First-principles data

La2Ni4ZnGa3 (P-4m2)
functional: MVS
near-Fermi-level density of states (DOS, window half-width ≈ 0.2 eV): 0.805 states/eV per atom

InCu2BaSe3S (Cm), -1.5% [010] uniaxial strain
functional: PET-MAD-S 1.6 (machine-learned potential)
atomic volume: 25 A^3/atom

Ni4Zr3Ti (Pmmm)
functional: r2SCAN meta-GGA
ρ: 7.395 g/cm^3
mean nearest-neighbour (NN) spacing: 2.610 Å
lattice parameter a: 3.152 Å
unit-cell parameter b: 4.315 Å
unit-cell edge length c: 9.183 Å
mean first-shell distance at the Ni site: 2.826 Å

CaKSbBr2Cl4 (C2)
functional: r2SCAN+rVV10
atomic volume: 32 A^3/atom

PbPdHf (F-43m)
functional: RPA@r2SCAN
formation energy from the elements: -0.5 eV/atom

Sn4Au2Cu (R-3m)
functional: GGA-PBEsol
K0: 84 GPa

iron(II) sulfide (P-6m2), pressurized to 6 GPa
functional: PBEsol+SOC
remark: not the ground state
magnetization M: 1.0 Bohr magnetons per atom

Zn3LiKO4 (Cm), +1% equibiaxial strain in (001)
functional: GGA-PBEsol
electron band mass: 0.28 mₑ

NiCuO2 (I4122), +1% equibiaxial strain in (100)
functional: MS-B86bl
near-Fermi-level density of states (DOS, window half-width ≈ 0.2 eV): 0.622 states/eV per atom

chromium(II) phosphide (P4/mbm)
functional: GGA-PBEsol
atomic volume: 11 A^3/atom

Au8Fe (I4/mmm)
functional: PBEsol+SOC
computed band gap: 0.0 eV

Ta5V2 (I4/mmm)
functional: r2SCAN meta-GGA
ρ: 14.20 g/cm^3
mean nearest-neighbour (NN) spacing: 2.768 Å
lattice parameter a: 3.230 Å
unit-cell edge length c: 22.58 Å
avg. NN distance at the V site (13 neighbors): 2.882 Å